According to HSE06-D3(BJ)//r²SCAN+rVV10 with a CCSD(T) cluster correction, the etch step (*O)3SiH + HF(g) + HF(g) → (*O)2SiHF + *OH + HF(g) (HF breaking the Si-O back bond, with a second HF as the proton's relay) on α-cristobalite SiO2(101) with 4.9 Si-H per nm² (1.63 nm² cell) (remark: not checked against measurements) has a total adsorption energy of the two co-adsorbed reactants (negative for exothermic adsorption) of -0.58 eV, a ΔE (separated reactants → separated products) of 0.14 eV and an energy of the adsorbed products relative to the separated reactants of -0.17 eV.